Calculated properties

SiO2(100) [P41212] on a tetragonal Ba2ZnN2(001) substrate
functional: r2SCAN+rVV10 with HSE06 band edges
valence offset (film less substrate): -4.49 eV
conduction offset (film less substrate): 1.88 eV

tetragonal Hf3Si2(110) grown on cubic Cu(100), fit 4
functional: r2SCAN+rVV10
work of separation: 3.87 J/m²
shortest distance across: 2.24 Å
contact potential: -0.231 eV

rhombohedral CdCN2(01-12) grown on orthorhombic RuP2(010)
functional: r2SCAN+rVV10
work of separation: 1.15 J/m²
shortest distance across: 2.38 Å
interface dipole: -0.872 eV

Fe2Co3 (space group I4/mmm), (103) surface
functional: r²SCAN
surface energy: 2.92 J/m2

tetragonal Sn(110) grown on orthorhombic Cu2MgSiS4(010)
functional: r2SCAN+rVV10
remark: this method failed a lab check: work of separation
work of separation: 0.460 J/m²

hexagonal YSi2(11-20) deposited on tetragonal YPO4(100)
functional: r2SCAN+rVV10 with HSE06 band edges
remark: this method failed a lab check: a barrier's change between two metals on one substrate
electron barrier: 2.90 eV
hole barrier: 4.97 eV

cubic Rh(111) grown on trigonal TiS2(0001)
functional: r2SCAN+rVV10
remark: this method failed a lab check: work of separation
work of separation: 1.75 J/m²

cubic Li2Te(111) on a trigonal BaMg2As2(0001) substrate
functional: r2SCAN+rVV10 with HSE06 band edges
valence offset (film less substrate): -0.978 eV
conduction offset (film less substrate): 0.369 eV